{"formula": "regular Si atom (as a self-trapping site) near the interface of SiO2 on Si3N4", "case": "d = 5.4 Å from interface 1 into a-Si3N4, local coordination 4 × N", "xc": "hybrid DFT (HSE06)", "remark": "one site in one model; the carrier is trapped on other atoms nearby; this method missed its lab check", "vertical level above valence band of amorphous Si3N4 (charge -1 to 0) [eV]": 1.82, "relaxation energy after the vertical transition (charge -1 to 0) [eV]": 1.50, "mass-weighted displacement ΔQ between the charge states (0/-1) [amu^½ Å]": 3.5}